At the hybrid DFT (HSE06) level, PtIr (Pm3̄m) shows a density of states within about 0.2 eV of the Fermi level of 0.799 states/eV per atom and a mean Fermi velocity of 7.710 10⁵ m/s.